Relaxed structures from a DFT study of an ordered monolayer of the carboxylic acid C19H38O2 (R-COOH → RCOO* + ½ H2, R = octadecyl) on bare θ-TaN(0001), ending in Ta

They can include metastable forms, forms that only their symmetry keeps from distorting, and reference structures, such as a clean host or a free molecule. Many lattices were held, and may come from another functional. Learned potentials proposed many of the starting structures, and made any amorphous part.

A slab (38 C, 74 H, 21 N, 4 O and 28 Ta atoms), relaxed in rev-vdW-DF2 with the first 21 atoms held:
165
Lattice="-10.1499 2.93 0 -2.5375 -4.395 0 0 0 54" pbc="T T F"
Ta -5.075 -2.93 1
Ta -7.612 -1.465 1
Ta -2.538 -1.465 1
Ta -10.15 0 1
Ta -5.075 0 1
Ta 0 0 1
Ta -7.612 1.465 1
N -6.767 -2.93 2.44
N -1.692 -2.93 2.44
N -9.304 -1.465 2.44
N -4.229 -1.465 2.44
N -6.767 0 2.44
N -1.692 0 2.44
N -9.304 1.465 2.44
Ta -5.075 -2.93 3.88
Ta -7.612 -1.465 3.88
Ta -2.538 -1.465 3.88
Ta -10.15 0 3.88
Ta -5.075 0 3.88
Ta 0 0 3.88
Ta -7.612 1.465 3.88
N -6.764 -2.928 5.335
N -1.691 -2.929 5.339
N -9.304 -1.463 5.338
N -4.225 -1.468 5.342
N -6.769 0.001 5.339
N -1.694 0.001 5.342
N -9.304 1.463 5.344
Ta -2.54 -4.393 6.777
Ta -5.074 -2.93 6.788
Ta -7.617 -1.461 6.78
Ta -2.534 -1.464 6.793
Ta -10.148 -0.005 6.787
Ta -5.075 -0.002 6.767
Ta -7.61 1.468 6.784
N -6.759 -2.911 8.201
N -1.69 -2.916 8.23
N -9.305 -1.484 8.234
N -4.22 -1.459 8.241
N -6.767 0.019 8.224
N -1.688 -0.004 8.235
N -9.293 1.477 8.235
Ta -2.543 -4.365 9.631
Ta -5.056 0.058 9.598
Ta -5.138 -2.869 9.7
Ta -7.598 -1.493 9.677
Ta -2.488 -1.495 9.735
Ta -10.167 0.008 9.687
Ta -7.615 1.49 9.704
O -4.486 -1.336 11.119
O -6.591 -0.225 11.132
O -9.393 1.534 11.061
O -1.391 -0.451 11.289
C -5.925 -1.509 11.446
C -10.814 1.248 11.509
H -8.064 -2.696 12.463
H -2.626 -3.051 12.78
C -6.098 -1.917 12.881
H -5.551 -2.874 12.999
H -10.247 -0.116 13.029
C -10.836 0.817 12.954
C -7.563 -2.112 13.259
H -8.078 -1.133 13.277
H -2.68 -1.399 13.41
C -2.111 -2.347 13.463
H -5.603 -1.178 13.542
H -10.323 1.587 13.569
H -7.145 0.738 14.09
C -7.751 -2.826 14.594
H -4.669 0.602 14.569
H -4.099 -3.817 14.655
C -2.158 -2.899 14.889
H -9.763 -2.114 14.941
H -11.744 -0.922 14.933
C -6.684 1.315 14.915
H -4.153 -2.183 15.327
C -3.591 -3.138 15.368
H -7.285 -2.243 15.411
H -1.641 -2.205 15.582
H -8.813 -0.287 15.763
H -6.334 -0.374 16.22
C -6.889 0.586 16.24
H -3.1 -0.238 16.451
C -8.355 0.317 16.57
H -8.911 1.276 16.577
C -3.704 -3.722 16.777
H -0.605 -0.281 16.827
H -5.714 -3.01 17.142
H -6.432 1.174 17.058
C -2.618 0.429 17.193
H -3.215 -3.044 17.504
H -10.465 -1.284 17.472
H -7.983 -1.34 17.91
C -8.545 -0.385 17.913
H -4.709 -1.075 18.204
C -10.007 -0.658 18.26
H -10.571 0.296 18.25
H -2.222 -1.127 18.644
C -2.78 -0.171 18.588
H -8.087 0.227 18.713
H -4.799 0.54 18.913
C -4.242 -0.417 18.964
H -9.565 2.155 19.198
H -2.311 0.496 19.337
H -9.616 -2.287 19.63
C -10.182 -1.334 19.619
H -6.35 -1.937 19.941
C -11.641 -1.606 19.979
H -12.207 -0.653 19.964
C -4.426 -1.034 20.349
H -3.866 -1.99 20.401
H -9.72 -0.704 20.404
C -5.889 -1.286 20.709
H -6.448 -0.329 20.665
H -1.045 -1.718 20.933
H -3.965 -0.377 21.111
C -9.275 2.124 21.343
H -8.708 1.171 21.361
H -1.15 -0.123 21.682
H -5.46 1.569 21.676
C -10.734 1.854 21.708
H -5.513 -2.871 22.133
C -6.076 -1.917 22.088
H -11.35 -1.636 22.123
C -7.539 -2.176 22.447
H -8.101 -1.221 22.407
H -2.679 -2.641 22.681
H -5.618 -1.265 22.857
H -10.34 0.25 23.105
C -10.905 1.203 23.078
C -2.214 -1.991 23.448
H -2.779 -1.038 23.414
H -7.106 0.671 23.427
C -7.72 -2.812 23.824
H -4.62 0.629 23.863
H -10.442 1.847 23.851
H -9.743 -2.114 24.146
C -6.643 1.326 24.191
H -4.303 -3.553 24.462
H -7.258 -2.161 24.592
C -2.379 -2.628 24.826
H -11.964 -0.652 24.857
C -3.834 -2.888 25.213
H -4.401 -1.937 25.166
H -8.748 -0.214 25.197
H -1.908 -1.978 25.587
H -6.264 -0.255 25.619
C -6.822 0.702 25.574
C -8.283 0.455 25.947
H -8.843 1.409 25.883
H -3.405 -0.022 26.256
H -6.354 1.357 26.334
C -3.991 -3.501 26.604
H -0.887 -0.056 26.646
H -6.019 -2.805 26.999
H -10.413 -1.052 26.977
C -2.913 0.645 26.983
H -3.519 -2.835 27.35
C -8.464 -0.142 27.343
H -7.904 -1.094 27.404
C -9.929 -0.38 27.704
H -10.495 0.567 27.703
H -3.004 0.183 27.979
H -7.999 0.531 28.087
H -10.035 -0.831 28.703

A slab (38 C, 74 H, 21 N, 4 O and 28 Ta atoms), relaxed in rev-vdW-DF2 with the first 21 atoms held:
165
Lattice="-10.1499 2.93 0 -2.5375 -4.395 0 0 0 54" pbc="T T F"
Ta -5.075 -2.93 1
Ta -7.612 -1.465 1
Ta -2.538 -1.465 1
Ta -10.15 0 1
Ta -5.075 0 1
Ta 0 0 1
Ta -7.612 1.465 1
N -6.767 -2.93 2.44
N -1.692 -2.93 2.44
N -9.304 -1.465 2.44
N -4.229 -1.465 2.44
N -6.767 0 2.44
N -1.692 0 2.44
N -9.304 1.465 2.44
Ta -5.075 -2.93 3.88
Ta -7.612 -1.465 3.88
Ta -2.538 -1.465 3.88
Ta -10.15 0 3.88
Ta -5.075 0 3.88
Ta 0 0 3.88
Ta -7.612 1.465 3.88
N -6.765 -2.93 5.323
N -1.693 -2.93 5.329
N -9.309 -1.465 5.326
N -4.228 -1.468 5.33
N -6.766 0.003 5.325
N -1.692 -0.002 5.329
N -9.306 1.465 5.332
Ta -5.073 -2.935 6.782
Ta -7.615 -1.461 6.769
Ta -2.536 -1.467 6.787
Ta -10.156 -0.003 6.786
Ta -5.074 -0.001 6.772
Ta -0.002 -0.001 6.787
Ta -7.612 1.468 6.785
N -6.775 -2.925 8.188
N -9.309 -1.469 8.192
N -4.228 -1.469 8.228
N -11.84 -0.005 8.212
N -6.758 0.006 8.194
N -1.693 -0.002 8.212
N -9.308 1.468 8.246
Ta -7.61 -1.498 9.606
Ta -5.099 -2.904 9.743
Ta -10.168 -0.013 9.75
Ta -5.081 0.011 9.67
Ta -10.147 2.908 9.683
Ta -2.544 -1.447 9.755
Ta -7.607 1.445 9.77
C -4.277 -1.449 11.488
C -9.329 1.37 11.507
H -5.239 0.618 11.596
H -2.263 -3.802 11.724
O -4.823 -2.722 11.706
O -2.883 -1.428 11.701
O -9.974 0.14 11.719
O -7.94 1.272 11.713
C -5.044 -0.352 12.215
C -9.988 2.519 12.264
H -0.913 -0.616 12.378
H -6.051 -0.728 12.454
H -7.681 -2.18 13.091
H -3.315 0.458 13.227
H -10.805 -1.45 13.518
C -4.365 0.23 13.457
H -2.233 -2.443 13.643
C -11.889 -1.601 13.644
C -7.615 -2.902 13.935
H -4.37 -0.543 14.246
H -6.126 1.267 14.205
C -2.367 -3.309 14.313
H -9.494 1.882 14.257
H -3.463 -3.45 14.404
H -5.859 -2.001 14.808
H -7.715 -0.261 14.765
C -6.899 -2.24 15.106
H -2.065 -0.839 15.44
C -7.596 -0.976 15.604
H -10.826 0.014 15.611
C -1.781 -2.963 15.683
H -6.809 -2.96 15.942
H -8.623 -1.23 15.931
H -3.419 -1.655 16.229
C -2.311 -1.619 16.188
H -12.159 -0.832 16.416
H -5.83 -0.03 16.418
H -7.714 1.661 16.496
C -6.848 -0.307 16.755
H -4.531 -3.457 17.189
C -7.553 0.927 17.311
H -10.822 1.757 17.532
C -1.78 -1.182 17.553
H -6.7 -1.04 17.572
H -8.563 0.643 17.664
H -3.4 0.196 17.959
C -2.291 0.201 17.96
H -8.321 -2.5 18.095
H -10.226 -0.85 18.244
H -2.065 -1.926 18.321
C -6.786 1.59 18.454
H -4.534 -1.603 18.929
C -10.04 -1.593 19.044
C -4.334 -3.722 19.326
H -3.225 -3.719 19.335
H -6.605 0.846 19.253
H -11.041 -1.902 19.406
H -5.955 -2.332 19.686
C -4.846 -2.331 19.703
H -8.277 -0.608 19.825
H -10.202 1.014 19.998
H -2.103 -0.055 20.101
C -9.273 -0.931 20.188
H -4.55 0.267 20.684
C -10.007 0.266 20.79
H -9.075 -1.679 20.98
C -4.364 -1.855 21.073
H -3.255 -1.858 21.09
H -11.004 -0.06 21.149
H -5.98 -0.459 21.43
C -4.871 -0.464 21.451
H -8.258 1.269 21.582
H -4.678 -2.584 21.845
H -0.055 -0.064 21.759
C -9.251 0.931 21.94
H -7.101 -2.27 22.459
C -10.002 2.115 22.547
H -9.047 0.181 22.729
C -4.39 -0.001 22.827
H -3.282 -0.009 22.847
H -0.846 -1.156 22.9
H -6.002 1.398 23.184
C -4.894 1.388 23.216
H -10.805 -1.262 23.348
H -2.617 -2.619 23.538
H -4.71 -0.736 23.591
C -11.794 -1.614 23.703
H -7.142 -0.429 24.24
C -2.409 -3.374 24.32
H -9.045 2.027 24.485
C -6.964 -2.556 24.601
H -5.856 -2.559 24.634
H -3.4 -3.728 24.668
H -8.588 -1.168 24.94
C -7.481 -1.171 24.99
H -10.84 0.592 25.131
H -2.669 -0.795 25.32
H -4.755 1.099 25.357
C -1.674 -2.706 25.483
H -7.218 1.404 26.022
C -2.455 -1.546 26.103
H -11.603 -0.531 26.264
H -3.441 -1.916 26.446
C -7.04 -0.72 26.382
H -5.933 -0.718 26.436
H -8.674 0.659 26.692
C -7.569 0.663 26.765
H -0.739 -0.495 26.947
H -7.38 -1.461 27.132
C -1.721 -0.883 27.268
H -2.295 -0.038 27.683
H -1.542 -1.602 28.084
C -7.15 1.102 28.167
H -6.052 1.118 28.265
H -7.523 2.111 28.406
H -7.54 0.41 28.931

A slab (38 C, 74 H, 21 N, 4 O and 28 Ta atoms), relaxed in rev-vdW-DF2 with the first 21 atoms held:
165
Lattice="-10.1499 2.93 0 -2.5375 -4.395 0 0 0 54" pbc="T T F"
Ta -5.075 -2.93 1
Ta -7.612 -1.465 1
Ta -2.538 -1.465 1
Ta -10.15 0 1
Ta -5.075 0 1
Ta 0 0 1
Ta -7.612 1.465 1
N -6.767 -2.93 2.44
N -1.692 -2.93 2.44
N -9.304 -1.465 2.44
N -4.229 -1.465 2.44
N -6.767 0 2.44
N -1.692 0 2.44
N -9.304 1.465 2.44
Ta -5.075 -2.93 3.88
Ta -7.612 -1.465 3.88
Ta -2.538 -1.465 3.88
Ta -10.15 0 3.88
Ta -5.075 0 3.88
Ta 0 0 3.88
Ta -7.612 1.465 3.88
N -6.765 -2.928 5.337
N -1.695 -2.929 5.337
N -9.302 -1.467 5.332
N -4.229 -1.462 5.338
N -6.765 0 5.34
N -1.697 0 5.336
N -9.303 1.462 5.328
Ta -5.078 -2.921 6.785
Ta -7.612 -1.466 6.788
Ta -2.543 -1.463 6.788
Ta -10.152 -0.006 6.775
Ta -5.072 0.007 6.791
Ta -7.609 1.461 6.778
Ta -10.153 2.921 6.768
N -6.763 -2.921 8.222
N -1.701 -2.943 8.225
N -9.307 -1.468 8.214
N -4.225 -1.447 8.228
N -6.769 0 8.236
N -1.697 0.013 8.226
N -9.289 1.439 8.204
Ta -10.158 -0.036 9.643
Ta -10.123 2.86 9.605
Ta -5.049 -2.914 9.653
Ta -2.565 -1.465 9.699
Ta -7.628 1.455 9.679
Ta -7.64 -1.444 9.764
Ta -5.098 0.05 9.771
O -1.927 -3.001 11.081
O -1.5 0.259 11.069
C -3.348 -2.842 11.458
C -6.732 -0.091 11.533
O -7.296 -1.363 11.734
O -5.332 -0.115 11.721
H -7.597 1.973 11.735
C -7.451 0.998 12.328
H -8.464 0.635 12.558
C -3.53 -2.725 12.944
H -4.603 -2.527 13.11
H -1.778 -1.429 13.129
H -3.323 -3.74 13.328
H -8.24 -2.651 13.364
H -10.052 -0.908 13.44
H -3.545 0.257 13.39
C -6.743 1.478 13.602
C -2.669 -1.713 13.718
C -10.001 -1.709 14.207
C -3.412 -0.469 14.21
H -6.716 0.638 14.323
H -8.516 2.423 14.44
H -4.438 -0.751 14.51
H -2.275 -2.245 14.602
H -6 -2.221 15.031
H -8.268 -0.916 15.229
H -1.652 0.379 15.169
H -10.034 0.874 15.243
C -2.714 0.176 15.405
C -9.324 -1.156 15.463
C -5.915 -2.93 15.879
C -10.016 0.087 16.023
H -9.291 -1.943 16.242
H -2.685 -0.547 16.243
H -11.077 -0.15 16.238
H -4.417 1.253 16.192
H -4.12 -2.057 16.702
H -5.912 -0.271 16.711
C -5.156 -2.274 17.027
H -9.986 2.705 17.019
H -8.297 0.855 17.094
C -9.367 0.648 17.288
C -5.806 -0.994 17.544
C -10.043 1.922 17.801
H -5.058 -2.994 17.862
H -6.836 -1.215 17.882
H -0.974 -1.199 17.954
H -9.388 -0.124 18.084
H -3.998 -0.117 18.345
H -5.811 1.648 18.422
C -5.025 -0.351 18.687
H -2.309 -2.783 18.798
H -10.883 -1.798 18.964
C -9.436 2.454 19.099
C -5.681 0.911 19.239
H -4.904 -1.087 19.506
C -2.447 -3.559 19.577
H -6.703 0.671 19.59
H -3.543 -3.686 19.683
H -9.544 1.687 19.892
H -6.41 -2.596 20.028
H -8.243 -0.856 20.136
C -7.43 -2.846 20.38
H -2.227 -0.954 20.577
H -10.914 -0.055 20.811
C -1.866 -3.063 20.901
C -8.097 -1.596 20.948
H -4.754 0.808 21.191
H -9.113 -1.854 21.305
H -3.533 -1.784 21.43
C -2.429 -1.717 21.355
H -12.201 -0.892 21.687
H -6.299 -0.677 21.731
H -8.167 1.025 21.862
C -7.312 -0.951 22.088
H -4.698 -3.523 22.36
H -0.755 -1.205 22.629
C -1.861 -1.246 22.693
C -8.002 0.282 22.668
H -7.154 -1.694 22.893
H -9.011 -0.002 23.026
C -2.392 0.117 23.136
H -3.498 0.078 23.197
H -2.091 -1.999 23.472
H -6.226 1.241 23.454
H -10.673 -1.505 23.612
C -7.229 0.935 23.812
H -4.671 -1.697 24.142
H -3.265 -3.773 24.424
C -7.952 2.142 24.409
C -4.37 -3.813 24.481
H -7.048 0.187 24.607
H -8.953 1.826 24.76
C -4.908 -2.451 24.918
H -6.014 -2.495 24.968
H -8.746 -1.247 25.21
H -2.068 -0.173 25.257
H -10.697 0.338 25.372
C -9.739 -1.588 25.562
H -4.687 0.13 25.93
H -3.261 -1.925 26.22
C -10.5 -0.407 26.166
C -4.366 -1.98 26.267
H -9.538 -2.338 26.353
H -11.492 -0.755 26.51
H -6.028 -0.685 26.741
C -4.924 -0.625 26.703
H -4.599 -2.737 27.041
H -8.767 0.62 27.006
C -9.758 0.258 27.325
H -10.317 1.12 27.725
C -4.39 -0.164 28.058
H -3.288 -0.111 28.052
H -9.601 -0.453 28.153
H -4.772 0.833 28.329
H -4.682 -0.865 28.857

A slab (38 C, 74 H, 21 N, 4 O and 28 Ta atoms), relaxed in rev-vdW-DF2 with the first 21 atoms held:
165
Lattice="-10.1499 2.93 0 -2.5375 -4.395 0 0 0 54" pbc="T T F"
Ta -5.075 -2.93 1
Ta -7.612 -1.465 1
Ta -2.538 -1.465 1
Ta -10.15 0 1
Ta -5.075 0 1
Ta 0 0 1
Ta -7.612 1.465 1
N -6.767 -2.93 2.44
N -1.692 -2.93 2.44
N -9.304 -1.465 2.44
N -4.229 -1.465 2.44
N -6.767 0 2.44
N -1.692 0 2.44
N -9.304 1.465 2.44
Ta -5.075 -2.93 3.88
Ta -7.612 -1.465 3.88
Ta -2.538 -1.465 3.88
Ta -10.15 0 3.88
Ta -5.075 0 3.88
Ta 0 0 3.88
Ta -7.612 1.465 3.88
N -6.767 -2.929 5.334
N -1.692 -2.933 5.327
N -9.303 -1.466 5.335
N -4.23 -1.465 5.337
N -6.766 0.003 5.339
N -1.694 -0.001 5.335
N -9.303 1.462 5.337
Ta -5.075 -2.928 6.785
Ta -7.612 -1.461 6.785
Ta -2.541 -1.473 6.781
Ta -10.154 -0.006 6.779
Ta -5.071 0.009 6.785
Ta -7.609 1.47 6.787
Ta -10.15 2.924 6.775
N -6.774 -2.896 8.217
N -1.72 -2.945 8.217
N -9.277 -1.458 8.239
N -4.231 -1.467 8.222
N -6.773 0.008 8.204
N -1.691 -0.016 8.216
N -9.314 1.455 8.228
Ta -10.205 -0.024 9.63
Ta -5.059 -2.971 9.681
Ta -2.559 -1.48 9.68
Ta -7.526 -1.425 9.684
Ta -5.074 -0.002 9.667
Ta -0.016 -0.014 9.673
Ta -7.638 1.447 9.698
O -1.67 -0.071 10.877
O -9.308 1.279 11.066
C -4.386 -1.453 11.201
O -5.852 -1.404 11.201
O -9.057 -1.034 11.176
C -8.359 0.217 11.496
H -2.726 -1.37 12.526
C -3.824 -1.454 12.609
H -4.146 -3.579 12.777
H -7.602 -1.809 13.042
C -7.966 0.321 12.96
H -6.934 0.714 13.017
H -4.154 -0.527 13.125
C -4.157 -2.704 13.443
H -8.624 1.066 13.447
C -8.047 -1.027 13.683
H -5.184 -2.631 13.845
H -9.109 -1.307 13.817
H -2.13 -2.888 14.162
H -0.733 -0.713 14.406
C -3.157 -2.96 14.574
H -6.255 -0.829 14.871
H -4.71 1.185 14.913
C -7.327 -1.059 15.027
C -0.799 0.052 15.206
H -3.229 -2.176 15.353
H -1.822 -0.038 15.622
C -7.469 -2.435 15.675
H -7.715 -0.274 15.704
H -11.441 -1.633 15.884
H -8.527 -2.598 15.962
H -9.987 0.504 16.094
C -9.928 2.659 16.297
H -5.511 -2.521 16.58
H -4.042 -0.423 16.638
C -6.566 -2.674 16.88
C -10.097 1.262 16.895
H -2.388 -3.912 17.106
H -11.131 1.147 17.274
C -4.194 0.315 17.451
H -6.77 -1.922 17.666
H -8.073 1.07 17.653
H -9.15 -1.199 17.839
H -5.241 0.174 17.787
C -9.112 0.957 18.025
H -3.265 -2.145 18.325
H -2.196 0.139 18.255
C -9.285 -0.435 18.63
C -3.24 -0.001 18.599
H -9.225 1.718 18.823
H -10.327 -0.554 18.986
C -3.409 -1.415 19.146
H -7.278 -0.584 19.436
H -3.388 0.731 19.416
H -4.453 -1.556 19.489
H -5.802 1.519 19.576
C -8.322 -0.722 19.783
H -1.406 -1.597 19.944
H -2.461 -3.886 20.026
C -2.45 -1.738 20.289
C -8.48 -2.122 20.375
H -8.471 0.031 20.581
H -9.52 -2.255 20.732
C -2.615 -3.151 20.842
H -2.596 -1.006 21.107
H -3.661 -3.297 21.18
H -6.47 -2.269 21.169
H -4.989 -0.17 21.29
C -7.511 -2.414 21.521
H -10.765 -0.387 21.65
H -9.273 1.716 21.763
C -11.809 -0.528 21.993
C -5.125 0.575 22.099
H -7.658 -1.668 22.327
H -6.163 0.438 22.461
C -9.43 2.461 22.567
H -1.811 -2.715 22.8
H -3.109 0.405 22.876
H -10.474 2.315 22.909
H -4.176 -1.88 23.007
C -4.149 0.272 23.235
H -9.964 -2.076 23.369
H -8.47 0.024 23.531
C -8.468 2.18 23.721
C -4.314 -1.133 23.813
H -4.282 1.019 24.043
H -5.356 -1.263 24.166
C -8.614 0.784 24.324
H -11.156 -1.457 24.514
H -2.306 -1.311 24.613
H -3.363 -3.592 24.748
H -9.652 0.643 24.686
C -3.351 -1.438 24.961
H -6.596 0.649 25.084
H -7.677 -1.635 25.311
C -3.528 -2.839 25.544
C -7.629 0.523 25.463
H -3.49 -0.687 25.764
H -4.579 -2.971 25.867
C -7.769 -0.859 26.097
H -7.759 1.298 26.243
H -11.698 -0.066 26.403
H -8.789 -0.974 26.514
H -10.229 2.02 26.521
C -2.6 -3.133 26.723
H -5.722 -1.013 26.767
H -4.261 1.091 27.058
C -6.736 -1.128 27.193
C -0.25 -0.143 27.294
H -2.774 -2.382 27.516
H -1.277 -0.282 27.673
C -6.876 -2.513 27.823
H -6.825 -0.352 27.975
H -9.705 2.588 28.126
H -7.857 -2.628 28.314
H -6.097 -2.7 28.579
